According to rev-vdW-DF2, flake-C10 adsorbed on Ir(211) (flake-C10: two fused rings of six bare carbon atoms) has a q$_{Bader}$(ads) of -1.25 e, a ΔWF on adsorption, 1.82 nm² per adsorbate of -0.06 eV and a top harmonic vibrational frequency of the adsorbed species of 1450 cm-1.
According to r²SCAN+rVV10, 2,2,6,6-tetramethyl-3,5-heptanedione (enol) adsorbed on TiN(111), with a full layer of O in the places of the next N, and H on one O in three (0.62 intact molecules per nm²) (remark: an idealized termination) has a total Bader charge summed over the adsorbate atoms, net of nuclear charge of 0.02 e and a Δφ upon adsorption of -0.33 eV.
At the rev-vdW-DF2 level, Hf(HN(CH3)2)(N(CH3)2)3(NH) adsorbed on Hf/N-terminated HfN(100) (remark: the program warned about an electronic state) shows a q$_{Bader}$(ads) of -1.13 e, a ΔWF on adsorption, 1.54 nm² per adsorbate of -0.79 eV and a top harmonic vibrational frequency of the adsorbed species of 3390 cm-1.
According to rev-vdW-DF2, NHN adsorbed on Cu(111) has a q$_{Bader}$(ads) of -0.43 e, a ΔWF on adsorption, 0.9 nm² per adsorbate of -0.22 eV and a top harmonic vibrational frequency of the adsorbed species of 3044 cm-1.
According to rev-vdW-DF2, adsorbed Rh(CH$_{2}$CHCH)(CO)$_{2}$ on Rh(111) with preadsorbed O at 9.9 atoms/nm² (A = 1.01 nm²) (remark: the layer rearranges into a higher form than its reference, and a lower one may exist; the search may have missed a lower arrangement of the layer) has a q$_{Bader}$(ads) of 0.18 e, a work function shift upon adsorption of -1.10 eV and a top harmonic vibrational frequency of the adsorbed species of 3119 cm-1.
According to rev-vdW-DF2, CH$_{3}$NHC adsorbed on the W (110) facet has a q$_{Bader}$(ads) of -0.87 e, a ΔWF on adsorption, 1.14 nm² per adsorbate of -0.71 eV and a top harmonic vibrational frequency of the adsorbed species of 3355 cm-1.
At the rev-vdW-DF2 level, the CH$_{3}$NC(CH$_{3}$)NCH adsorbate on the Al/Rh-terminated RhAl(110) facet shows a q$_{Bader}$(ads) of -0.97 e, a ΔWF on adsorption, 1.01 nm² per adsorbate of -1.47 eV and a top harmonic vibrational frequency of the adsorbed species of 3064 cm-1.
According to rev-vdW-DF2, Mo(cyclo[C(CHCH3)CHCHCHCHCH])(PhEt) adsorbed on Mo(110) (PhEt: ethylbenzene) has a q$_{Bader}$(ads) of -2.44 e, a ΔWF on adsorption, 1.75 nm² per adsorbate of -1.13 eV and a top harmonic vibrational frequency of the adsorbed species of 3077 cm-1.
According to rev-vdW-DF2, cyclo[CH2CH2CH2CH2CH] adsorbed on Si/Ti-terminated Ti5Si3(0001) (remark: the program warned about an electronic state) has a q$_{Bader}$(ads) of -0.62 e, a ΔWF on adsorption, 1.44 nm² per adsorbate of -0.61 eV and a top harmonic vibrational frequency of the adsorbed species of 3008 cm-1.
According to r²SCAN+rVV10, CH4 adsorbed on hydroxylated monoclinic HfO2(001), with 7.6 bridging OH per nm² (coverage 0.95 per nm², intact) has a total Bader charge summed over the adsorbate atoms, net of nuclear charge of 0.00 e and an adsorbate-induced shift of the vacuum level of -0.08 eV.
According to rev-vdW-DF2, adsorbed IrH(PF$_{3}$)$_{3}$ on the Si-terminated (011) facet of IrSi (axes chosen so that b < a < c) has a q$_{Bader}$(ads) of -0.19 e, a ΔWF on adsorption, 1.57 nm² per adsorbate of -0.14 eV and a top harmonic vibrational frequency of the adsorbed species of 1441 cm-1.
At the r²SCAN+rVV10 level, atomic H adsorbed on hydroxylated anatase TiO2(001), with 4.7 terminal OH per nm² (coverage 0.78 per nm²) (remark: a self-trapped state could be lower; the gap nearly closes, so it's sensitive to the cell and method; the real surface's reconstruction is left out) shows a total Bader charge summed over the adsorbate atoms, net of nuclear charge of 0.64 e, an adsorbate-induced shift of the vacuum level of -0.55 eV and an absolute value of the Hirshfeld magnetic moment on the adsorbate of 0.00 μ_B.
At the r²SCAN+rVV10 level, Zr(NMe2)4 adsorbed on Ru(0001), with a full layer of H in fcc hollows (coverage 0.99 per nm², intact) (remark: partly dissociated, with a bond stretched by over 18%; a bond of the surface opens) shows a total Bader charge summed over the adsorbate atoms, net of nuclear charge of 0.40 e and a Δφ upon adsorption of -1.35 eV.
According to r²SCAN+rVV10, N$_{2}$H$_{4}$ on AlN(0001) with the top Al atoms 75% NH$_{2}$- and 25% NH$_{3}$-covered (1.00 intact molecules per nm²) (remark: the slab has an unscreened polarization field) has a total Bader charge summed over the adsorbate atoms, net of nuclear charge of 0.01 e and an adsorbate-induced shift of the vacuum level of -0.44 eV.
At the r²SCAN+rVV10 level, H-capped diamond(111) (one H on every first-layer C) with adsorbed NH$_{3}$ (1.14 intact molecules per nm²) shows a total Bader charge summed over the adsorbate atoms, net of nuclear charge of -0.01 e and an adsorbate-induced shift of the vacuum level of -0.12 eV.
At the r²SCAN+rVV10 level, Si(OEt)4 adsorbed on amorphous SiO2 with 4.1 OH per nm² (coverage 0.69 per nm², intact) (remark: one small patch, and a learned potential made the glass; the surface is metastable, as it has a lower form) shows a total Bader charge summed over the adsorbate atoms, net of nuclear charge of 0.08 e and an adsorbate-induced shift of the vacuum level of -0.52 eV.
According to rev-vdW-DF2, Ta(HI)N adsorbed on the nitrogen-terminated (10-11) face of epsilon-phase TaN has a q$_{Bader}$(ads) of -0.53 e, a ΔWF on adsorption, 1.12 nm² per adsorbate of -0.56 eV and a top harmonic vibrational frequency of the adsorbed species of 1912 cm-1.
At the r²SCAN+rVV10 level, ZnEt2 adsorbed on hydroxylated bixbyite Y2O3(111), with 3.1 bridging OH per nm² (0.52 intact molecules per nm²) shows a total Bader charge summed over the adsorbate atoms, net of nuclear charge of -0.15 e and an adsorbate-induced shift of the vacuum level of 0.25 eV.
According to r²SCAN+rVV10, B$_{2}$H$_{6}$ on β-Si$_{3}$N$_{4}$(0001) with 6.0 F and 6.0 NH per nm² (0.67 intact molecules per nm²) has a total Bader charge summed over the adsorbate atoms, net of nuclear charge of 0.03 e and an adsorbate-induced shift of the vacuum level of -0.07 eV.
According to r²SCAN+rVV10, SiMe3F adsorbed on bare CoSi2(111), ending in a Si-Co-Si trilayer (0.91 intact molecules per nm²) has a total Bader charge summed over the adsorbate atoms, net of nuclear charge of -0.05 e and a Δφ upon adsorption of -0.47 eV.
At the r²SCAN+rVV10 level, XeF$_{2}$ adsorbed on Si(110)-(1×1)-H with monolayer H termination of the top Si atoms (0.80 intact molecules per nm²) (remark: at best metastable, as a reacted form is lower in r2SCAN+rVV10) shows a total Bader charge summed over the adsorbate atoms, net of nuclear charge of -0.02 e and an adsorbate-induced shift of the vacuum level of 0.00 eV.
At the rev-vdW-DF2 level, SiF$_{3}$(ads) on TiSi$_{2}$(021) (C49 structure, Si termination, a < c < b) shows a q$_{Bader}$(ads) of -0.38 e, a ΔWF on adsorption, 1.36 nm² per adsorbate of 0.24 eV and a top harmonic vibrational frequency of the adsorbed species of 903 cm-1.
At the rev-vdW-DF2 level, the SiBrCl adsorbate on the Si termination of HfSi(210) (axis convention b < c < a) shows a q$_{Bader}$(ads) of -0.72 e, a ΔWF on adsorption, 1.07 nm² per adsorbate of 0.13 eV and a top harmonic vibrational frequency of the adsorbed species of 345 cm-1.
At the rev-vdW-DF2 level, Ni(iPr-amd)2 adsorbed on Al/Ni-terminated NiAl(110) precovered with 21.9 Ni per nm² (1.64 nm² cell, iPr-amd: N,N'-diisopropylacetamidinate) shows a q$_{Bader}$(ads) of -0.25 e, a work function shift upon adsorption of -1.28 eV and a top harmonic vibrational frequency of the adsorbed species of 3056 cm-1.
At the rev-vdW-DF2 level, the CH$_{3}$N(CH)CH$_{2}$CH$_{2}$N(CH$_{3}$)CH$_{3}$ adsorbate on the Al/Co-terminated CoAl(110) facet (remark: some starts fell apart, so it may be short-lived) shows a q$_{Bader}$(ads) of -0.50 e, a ΔWF on adsorption, 0.91 nm² per adsorbate of -1.79 eV and a top harmonic vibrational frequency of the adsorbed species of 3026 cm-1.
According to rev-vdW-DF2, CHC adsorbed on Al-terminated θ-CuAl2(001) precovered with 13.7 O per nm² (1.46 nm² cell) (remark: the surface itself rearranges; the layer rearranges into a lower form than its reference; the layer has a lower arrangement that the search missed; may include a further rebuilding of the surface) has a q$_{Bader}$(ads) of -0.81 e, a work function shift upon adsorption of -0.25 eV and a top harmonic vibrational frequency of the adsorbed species of 3306 cm-1.
According to r²SCAN+rVV10, H$_{2}$Se on freestanding 1L-MoS$_{2}$ (0.72 intact molecules per nm²) has a total Bader charge summed over the adsorbate atoms, net of nuclear charge of 0.00 e and an adsorbate-induced shift of the vacuum level of -0.05 eV.
At the r²SCAN+rVV10 level, 2,4-dimethyl-1,3-pentadiene adsorbed on hydroxylated α-Al2O3(0001), with 15.3 bridging OH per nm² (0.73 intact molecules per nm²) shows a total Bader charge summed over the adsorbate atoms, net of nuclear charge of 0.03 e and an adsorbate-induced shift of the vacuum level of -0.07 eV.
At the rev-vdW-DF2 level, SiIOH adsorbed on Si-terminated t-MoSi$_{2}$(112) shows a q$_{Bader}$(ads) of -0.04 e, a ΔWF on adsorption, 1.24 nm² per adsorbate of -0.07 eV and a top harmonic vibrational frequency of the adsorbed species of 3693 cm-1.
According to rev-vdW-DF2, CCHCHC adsorbed on Ni(111) has a q$_{Bader}$(ads) of -0.84 e, a ΔWF on adsorption, 0.85 nm² per adsorbate of -0.52 eV and a top harmonic vibrational frequency of the adsorbed species of 3063 cm-1.
At the r²SCAN+rVV10 level, PH3 adsorbed on bare Si0.5Ge0.5(100), with buckled dimers (p(2×2)) (coverage 0.82 per nm², intact) (remark: one random arrangement of the alloy) shows a total Bader charge summed over the adsorbate atoms, net of nuclear charge of -0.03 e and an adsorbate-induced shift of the vacuum level of -0.70 eV.
According to rev-vdW-DF2, atomic Co adsorbed on Co/Si-terminated CoSi(100) precovered with 6.8 SiCl per nm² (A = 1.17 nm²) (remark: the layer has a lower arrangement that the search missed) has a q$_{Bader}$(ads) of -0.34 e, a work function shift upon adsorption of -0.18 eV and a top harmonic vibrational frequency of the adsorbed species of 268 cm-1.